DFT results

At the r2SCAN+D4 level, monoclinic CsV3Se3 (P21/m) shows a theoretical density of 4.92 g/cm³, an energy above the convex hull of competing phases of 11 meV per atom and a density of states at the Fermi level of 0.33 per eV per atom.

According to r2SCAN, orthorhombic MgTa (Pmma) has a theoretical density of 8.56 g/cm³, an energy above the convex hull of competing phases of 62 meV per atom, an atomisation energy per atom of 4.78 eV atom⁻¹ and a density of states at the Fermi level of 0.77 per eV per atom.

According to r2SCAN+U, monoclinic BaCo4F12 (C2/m) has a theoretical density of 4.00 g/cm³ and an energy above the convex hull of competing phases of 57 meV per atom.

According to r2SCAN, orthorhombic MoCrAl4 (Pmmm) (spin-restricted) has a theoretical density of 4.94 g/cm³, an atomisation energy per atom of 3.97 eV atom⁻¹ and a density of states at the Fermi level of 0.754 per eV per atom.

At the r2SCAN+rVV10 level, orthorhombic CrVTe4 (Pnma) shows a theoretical density of 6.55 g/cm³, an energy above the convex hull of competing phases of 17 meV per atom and an atomisation energy per atom of 3.56 eV atom⁻¹.

According to r2SCAN+rVV10, monoclinic YSbSe4 (P21/c) has a theoretical density of 6.06 g/cm³, an energy above the convex hull of competing phases of 69 meV per atom and an atomisation energy per atom of 3.97 eV atom⁻¹.

At the r2SCAN+U level, monoclinic FeGaO3 (Cm) shows a theoretical density of 5.32 g/cm³. Measurements on FeGaO3 (Pna21) find a density of 5330 kg/m³, or 5.33 g/cm³.

According to r2SCAN+rVV10, rhombohedral LaHfSbO6 (R-3m) has a theoretical density of 6.96 g/cm³, an energy above the convex hull of competing phases of 85 meV per atom and an atomisation energy per atom of 6.38 eV atom⁻¹.

According to r2SCAN, triclinic SrLa3Y3HfO12 (P1) has a theoretical density of 6.36 g/cm³, an energy above the convex hull of competing phases of 22 meV per atom and an atomisation energy per atom of 7.04 eV atom⁻¹.

At the r2SCAN+rVV10 level, monoclinic B2O2S (P21/m) shows a theoretical density of 2.04 g/cm³, an energy above the convex hull of competing phases of 41 meV per atom and an atomisation energy per atom of 6.12 eV atom⁻¹.

At the r2SCAN level, triclinic BaRh2Ge2As4 (P-1) shows a theoretical density of 6.77 g/cm³, an energy above the convex hull of competing phases of 299 meV per atom, an atomisation energy per atom of 3.93 eV atom⁻¹ and a density of states at the Fermi level of 0.24 per eV per atom.

At the r2SCAN level, tetragonal KMnTe2 (I-4m2) shows a theoretical density of 4.31 g/cm³, an energy above the convex hull of competing phases of 127 meV per atom, an atomisation energy per atom of 2.90 eV atom⁻¹ and a density of states at the Fermi level of 0.38 per eV per atom.